First-principles data

| Formula | Symmetry | Case | Theory | Theoretical minimum direct band gap [eV] |
|---|---|---|---|---|
| AgBaSbSe$_{3}$ | P2$_{1}$/m, no. 11 | (001) facet, 9.0 Å thick layer | HISS+SOC | 2.121 |